Computed values

Calculations on the etch step (*O)SiF3 + CF4(g) → *OCF3 + SiF4(g) (CF4 breaking the last Si-O back bond; once the site has reacted with 2 HF) on F/α-cristobalite SiO2(101) at a coverage of 4.9 nm⁻² (1.63 nm² cell) with r²SCAN+rVV10 yield an E_HOMO − E_vac of the slab (after the step, any gaseous product desorbed) of -9.15 eV, an E_LUMO of the reacted slab (E_vac = 0, any gas product removed) of -2.24 eV and a dipole moment change Δμ_z per cell (z pointing out of the surface, after minus before the step, any volatile product removed) of -0.03 e Å.
With HSE06//r²SCAN+rVV10, we obtain for initially unpassivated, dimerized silicon (100) in the buckled p(2×2) structure, after adsorbing 1.7 fluorine atoms per nm² (1.18 nm² cell) (remark: r2SCAN+rVV10 missed its lab check on level shifts) an energy of the slab's highest occupied electronic state, with the vacuum level at zero of -5.83 eV and a conduction band edge position of the slab vs. vacuum of -4.93 eV.